| compound | space group | system | method | remark | result |
|---|---|---|---|---|---|
| MnInGaAlO6 | P31m, trigonal | - | r2SCAN | - | V/N 10.5 A^3/atom |
| AgHg6AlTe8 | P-42m | (110) surface | r²SCAN+rVV10 | - | surface energy γ 0.30 J/m² |
| AlB2 (aluminum boride) | P6/mmm, hexagonal | no spin | r2SCAN | - | V/N 8.5 A^3/atom |
| HgP2 (mercury phosphide) | P-3m1, trigonal | - | HSE06 | without spin-orbit coupling | computed band gap 0.14 eV |
| CuFeIn2O5 (copper iron indium oxide) | P-6m2, hexagonal | - | r²SCAN+U+rVV10 | - | stabilisation energy of the lowest-energy order found (collinear or non-collinear) with respect to the candidate's own magnetic order 13.7 meV per magnetic atom; energy gain of noncollinear order at fixed geometry 17.8 meV per magnetic atom; spin-spin angle θij of the nearest noncollinear pair 120 °; energy lowering from the most stable collinear to a non-collinear spin structure 13.7 meV per magnetic atom; energy gain of noncoplanar order over the lowest coplanar or collinear state 0.0 meV per magnetic atom; energy of the FM state above the lowest magnetic order (collinear or noncollinear) 214 meV per magnetic atom |
| Hf3TiN5 (hafnium titanium nitride) | P6_3/mmc, hexagonal | - | r2SCAN | - | density 10.16 g/cm3; energy relative to competing phases 106 meV/atom; cohesive energy Ec 7.09 eV atom⁻¹; total density of states (TDOS) at EF 0.20 per eV per atom |
| Ag2Fe4S7 (silver iron sulfide) | P2_1, monoclinic | - | r2SCAN | - | ΔHf -0.45 eV atom⁻¹ |
| CaFeScO4 (calcium iron scandium oxide) | P4/nmm, tetragonal | - | r²SCAN+U | - | density 3.79 g/cm3; energy relative to competing phases 282 meV/atom |
| GeIr2O7 | Pnna, orthorhombic | - | r²SCAN+rVV10 | - | ΔHf -1.09 eV atom⁻¹ |
| MgB12H9 | P-3m1 | - | r2SCAN | - | density 1.16 g/cm3; energy relative to competing phases -15 meV/atom; cohesive energy Ec 4.68 eV atom⁻¹ |
| FeGa2Sn intermetallic | P-4, tetragonal | - | r2SCAN | - | V/N 19.6 A^3/atom |
| Ti3Nb2Mn5 intermetallic | R-3m, rhombohedral | - | r2SCAN | - | total magnetic moment per atom 0.20 Bohr magnetons per atom |
| Cs2MgV8Si16O46 | P1, triclinic | - | r²SCAN+U+rVV10 | - | V/N 16.7 A^3/atom |
| BiFe4SbO9 | Pmc2_1, orthorhombic | - | r²SCAN+U | - | energy relative to competing phases 14 meV/atom |
| In2BiSe | P4mm | no spin | r²SCAN+rVV10 | - | ΔHf -0.28 eV atom⁻¹ |
| MgSnSe (magnesium tin selenide) | Cm, monoclinic | - | r²SCAN+rVV10 | - | V/N 28.9 A^3/atom |